* an O vacancy holding one H in amorphous In-Zn oxide (In:Zn = 5:1), mean over 6 sites with 3 In around the site, Fermi level at the conduction band minimum, against ½O2 and ½H2: HSE (remark: a learned potential made the glass; not checked against measurements) ΔE_f (charge +1) 2.45 eV
* Ru(CH₂CHCH₂)(CH₂CCH₂)/Ru(0001) adsorption system: optB88-vdW//rev-vdW-DF2 (remark: the same calculation in rev-vdW-DF2 missed its lab check) reaction energy of formation from solid ruthenium, gaseous CH₄ and gaseous H₂ 5.14 eV
* Ta(N(CH3)2)3 adsorbed on Al-terminated Al3Ta(110): rev-vdW-DF2 (remark: this method missed its lab check) reaction energy to form it from solid tantalum and gaseous CH₄, NH₃ and H₂ 3.48 eV
* Rh(CH3C(O)CC(CH3)O)(acac)2 adsorbed on Al/Rh-terminated RhAl(110), acac: acetylacetonate: RPBE//rev-vdW-DF2 (remark: the same calculation in rev-vdW-DF2 missed its lab check; the surface itself rearranges; close to its periodic image, so may depend on the cell's size) reaction energy to form it from solid rhodium and gaseous CH₄, H₂O and H₂ 20.71 eV